We ran RPBE//rev-vdW-DF2 on CHC(O)O* on Ir(100) (remark: the same calculation in rev-vdW-DF2 missed its lab check) and found that its energy of formation from CH4(g), H2O(g) and H2(g) is 3.38 eV.
When CH2CHCHC adsorbed on Al/Cu-terminated θ-CuAl2(101) is calculated with RPBE//rev-vdW-DF2 (remark: the same calculation in rev-vdW-DF2 missed its lab check; the surface itself rearranges), the energy of formation from CH4(g) and H2(g) is 6.20 eV.
We ran RPBE//rev-vdW-DF2 on TiBr adsorbed on the Al-terminated (110) face of Al3Ti after preadsorption of 5.7 Al(CH3) species per nm² (simulation cell of 1.4 nm² in the surface plane) (remark: the same calculation in rev-vdW-DF2 missed its lab check on clean surfaces; the layer rearranges into a lower form than its reference; the search may have missed a lower arrangement of the layer) and found that its ΔEf (vs. Ti(s), HBr(g), H2(g)) is -1.71 eV.
We ran rev-vdW-DF2 on atomic hydrogen adsorbed on the Ru(10-15) surface with 2.4 preadsorbed acetylacetonate ligands per nm² (1.69 nm² cell, acac: acetylacetonate) (remark: this method missed its lab check on clean surfaces) and found that its ΔE_form, H2(g) reference is -0.55 eV.
When a Ga vacancy near the interface of Al2O3 on As-terminated In0.5Ga0.5As(001) (2.4 Å into the In0.5Ga0.5As from interface 1, the upper As-terminated (001) face of In0.5Ga0.5As against Al2O3, at a site bonded to 4 As, Fermi level at the VBM of In0.5Ga0.5As, against α-Ga) is calculated with DFT-r2SCAN (remark: one site in one model; includes a wider rearrangement of the stack; the carrier is trapped on other atoms nearby; not converged with the cell's size; not checked against measurements), the ΔEf, charge state -2 is 2.39 eV.
We ran DFT-r2SCAN on vacant O site near the junction of SiO2 with the (110) surface of Si (d = 3.4 Å into a-SiO2 from interface 2, 2 Si nearest neighbors, EF − EV(Si) = 0, O2-molecule chemical potential) (remark: one site in one model; its rebonding leaves an atom further out short of a bond; not checked against measurements) and found that its ΔEf, charge state +2 is 6.17 eV.
We ran DFT-HSE06 on V_Ge near the Al2O3/Ge(001) interface (4.7 Å from interface 1 into the Ge, upper (001) Ge face in contact with Al2O3, 4×Ge bonds at the site, EF at Ge valence-band top, chemical potential from Ge) (remark: one site in one model; not converged with the cell's size; not checked against measurements) and found that its ΔEf, charge state +1 is 3.24 eV, its ΔEf, charge state 0 is 2.89 eV, its ΔEf, charge state -1 is 2.94 eV, its ΔEf, charge state -2 is 2.83 eV and its ΔEf, charge state -3 is 3.38 eV.
When an interstitial O defect in the near-interface region of an Al2O3/4H-SiC(0001) stack (0.4 Å into the amorphous Al2O3 from interface 2, the C face, (000-1), of 4H-SiC against Al2O3, bonded to 3 Si at charge +2, bonded to 2 Al + 1 C at charge -2, Fermi level at the VBM of 4H-SiC, against O2 molecules) is calculated with DFT-r2SCAN (remark: one site in one model; includes a wider rearrangement of the stack; the defect moves or rebonds away from this site; not checked against measurements), the ΔEf, charge state -2 is -0.97 eV.
When an interstitial N2 molecule in a-InGaZnO of composition In:Ga:Zn = 3:1:2 (next to a void, where at charge 0 it settles as molecular N2, both N atoms lacking metal bonds, Fermi level at the bottom of the conduction band, N2 gas as the reference state) is calculated with DFT-r2SCAN (remark: a learned potential made the glass; not checked against measurements; without dispersion; one site in one model), the ΔEf (charge 0) is -0.13 eV.
We ran rev-vdW-DF2 on CH2CH2OH* on N(CH3)2-precovered Mo(110), 4.5 N(CH3)2 nm⁻² (simulation cell of 1.12 nm² in the surface plane) (remark: this method missed its lab check on clean surfaces; the layer rearranges into a higher form than its reference, and a lower one may exist) and found that its energy of formation from CH4(g), H2O(g) and H2(g) is 1.91 eV and its coverage-induced change in adsorption energy from the clean surface (positive if weaker) is 1.01 eV.
We ran DFT-r2SCAN on substitutional tungsten (W_Hf) near the interface in an amorphous HfO2-on-InGaZn4O7 stack, both layers amorphous (0.6 Å into the amorphous HfO2 from interface 1, at a site bonded to 5 O, Fermi level at the VBM of amorphous InGaZn4O7, against bcc W and hcp Hf) (remark: one site in one model; not checked against measurements) and found that its ΔEf, charge state +2 is 0.62 eV.
We ran optB88-vdW//rev-vdW-DF2 on AlH(N(CH3)3) adsorbed on Al-terminated D023-ZrAl3(110) (remark: the same calculation in rev-vdW-DF2 missed its lab check) and found that its E_f (vs. Al(s), CH4(g), NH3(g), H2(g)) is 1.41 eV.
When interstitial N near the interface of HfO2/SiO2 on Si(001) (model 2) (0.3 Å into the amorphous SiO2 from interface 3, the second interface of SiO2 with HfO2, bonded to 1 Hf + 1 O + 1 Si at charge 0, bonded to 1 O + 2 Si at charge -1, Fermi level at the VBM of Si, against N2 molecules) is calculated with DFT-HSE06 (remark: one site in one model; its depth differs with its charge; not checked against measurements), the ΔEf, charge state -1 is 3.23 eV.
When Cl at an interstitial site in amorphous In-Ga oxide (In:Ga = 2:1 at. ratio) (site where it relaxes to chloride at q = -1, with Cl–In bonds of 2.49 and 2.86 Å, Fermi level at the CBM, referenced to ½Cl2) is calculated with DD-PBE0 (remark: a learned potential made the glass; not checked against measurements; one site in one model), the ΔEf (charge -1) is -0.91 eV.
When a near-interface H_i at the GaN(0001)/HfO2 interface (1.0 Angstrom into the amorphous HfO2 layer from interface 1, the Ga-face (0001) GaN/HfO2 interface, +1 state bonded to 1 O, -1 state bonded to 2 Hf, Fermi level at the top of the GaN valence band, against H2 molecules) is calculated with DFT-HSE06 (remark: one site in one model; not checked against measurements), the ΔEf, charge state +1 is -2.27 eV.
When the CH2 adsorbate on the CoSi(100) slab with mixed Co–Si termination and a pre-existing adlayer of 6.8 CH3 units per nm² (simulation cell of 1.17 nm² in the surface plane) is calculated with rev-vdW-DF2 (remark: this method missed its lab check on clean surfaces; the layer rearranges into a higher form than its reference, and a lower one may exist), the energy of formation from CH4(g) and H2(g) is 1.52 eV and the coverage-induced change in adsorption energy from the clean surface (positive if weaker) is 0.68 eV.
We ran DFT-r2SCAN on Si on C's site near the interface of nitrided SiO2 on the polar faces of 4H-SiC (6.4 Å into the 4H-SiC from interface 1, the Si face, (0001), of 4H-SiC against nitrided SiO2, at a site bonded to 4 Si, Fermi level at the VBM of 4H-SiC, against Si and graphite) (remark: one site in one model; not checked against measurements) and found that its ΔEf, charge state +2 is 4.53 eV, its ΔEf, charge state +1 is 4.26 eV and its ΔEf, charge state 0 is 4.42 eV.
We ran rev-vdW-DF2 on SiH2Cl adsorbed on a silicon-terminated Mo3Si(110) slab precovered with 8.9 chlorine atoms per nm² (simulation cell of 1.35 nm² in the surface plane) (remark: this method missed its lab check on clean surfaces) and found that its energy of formation from SiH4(g), HCl(g) and H2(g) is -0.07 eV and its coverage-induced change in adsorption energy from the clean surface (positive if weaker) is 1.91 eV.
When CH2OH* on PF3-precovered Rh(111), 3.0 PF3 nm⁻² (simulation cell of 1.01 nm² in the surface plane) is calculated with optB88-vdW//rev-vdW-DF2 (remark: the same calculation in rev-vdW-DF2 missed its lab check on clean surfaces), the energy of formation from CH4(g), H2O(g) and H2(g) is 0.73 eV and the coverage-induced change in adsorption energy from the clean surface (positive if weaker) is -0.15 eV.
We ran DFT-HSE06 on an O vacancy near the interface of amorphous SiO2 on β-Ga2O3(-201) (3.0 Å into the β-Ga2O3 from interface 2, at a site bonded to 4 Ga, Fermi level at the VBM of β-Ga2O3, against O2 molecules) (remark: one site in one model; not checked against measurements) and found that its ΔEf, charge state +1 is 2.26 eV, its ΔEf, charge state 0 is 4.93 eV and its ΔEf, charge state -1 is 9.32 eV.
We ran rev-vdW-DF2 on SiH2CH3 adsorbed on Ni/Si-terminated NiSi(111) precovered with 1.9 Me-amd per nm² (1.54 nm² cell, Me-amd: N,N'-dimethylacetamidinate) (remark: this method missed its lab check on clean surfaces; the layer rearranges into a higher form than its reference, and a lower one may exist; the search may have missed a lower arrangement of the layer) and found that its energy of formation from CH4(g), SiH4(g) and H2(g) is -0.56 eV.
When interstitial O near the interface of SiO2 on Si0.5Ge0.5(001) strained to Si (0.3 Å into the amorphous SiO2 from interface 1, bonded to 2 Si at charge 0, bonded to 2 Si at charge -2, Fermi level at the VBM of Si0.5Ge0.5, against O2 molecules) is calculated with DFT-HSE06 (remark: one site in one model; not checked against measurements), the ΔEf, charge state 0 is -3.73 eV.
We ran RPBE//rev-vdW-DF2 on CH adsorbate on NiAl(100), Al-terminated (remark: the same calculation in rev-vdW-DF2 missed its lab check) and found that its energy of formation from CH4(g) and H2(g) is 0.89 eV.
We ran RPBE//rev-vdW-DF2 on SiH3SiH2 adsorbed on Ru/Si-terminated CsCl-type RuSi(110) precovered with 14.4 Si per nm² (simulation cell of 0.97 nm² in the surface plane) (remark: the same calculation in rev-vdW-DF2 missed its lab check on clean surfaces; the surface itself rearranges) and found that its energy of formation from SiH4(g) and H2(g) is 0.07 eV.
When CHCCHCHC* on Pt(111) is calculated with RPBE//rev-vdW-DF2 (remark: the same calculation in rev-vdW-DF2 missed its lab check), the energy of formation from CH4(g) and H2(g) is 7.04 eV.
When the F_O defect in a-In-Ga-Zn-O with a cation ratio of In:Ga:Zn = 3:1:1 (where the host O had bonds of 1.87 Å to Ga and 2.18, 2.25 and 2.30 Å to In, Fermi level at the bottom of the conduction band, with respect to 1/2 F2 and 1/2 O2) is calculated with DD-PBE0 (remark: a learned potential made the glass; not checked against measurements; one site in one model), the ΔEf (charge +1) is -0.45 eV.